| Formula | Symmetry | Method | Cell volume per atom [Å³ per atom] |
|---|---|---|---|
| AgAl3 | No. 59 | r2SCAN | 16.1 |
| Pb4SSe3 | No. 11 | PBEsol | 27.7 |
| YSc2In2N5 | No. 139 | PET-OMAD-S (machine-learned potential) | 12.4 |
| michenerite (PdBiTe) | - | optB88-vdW | 26.6 |
| Zr4Ta2Si3C2 | C2 | PBEsol | 16.5 |
| TaRh | No. 51 | r2SCAN | 15.6 |
| MgCd3Se3Te | No. 156 | HSE06 | 29.9 |
| TlIn2N3O6 | C2 | PBEsol | 15.2 |
| Be3HgZn2Te6 | No. 8 | PBEsol | 25.9 |
| Cs2Tl3I2Br3 | C2/m | PBEsol | 42.5 |
| PbF3 | Fm-3m | HSE06 | 22.9 |
| Cs2AlH5 | No. 123 | LDA | 17.7 |
| CaAg2In | P63/mmc | r2SCAN+D4 | 22.4 |
| Nb5Ru | No. 65 | r2SCAN | 17.1 |
| Cs2SrZn2S4 | No. 12 | MACE-MPA-0 (machine-learned potential) | 29.0 |
| Ti3Fe | No. 223 | HSE06 | 14.5 |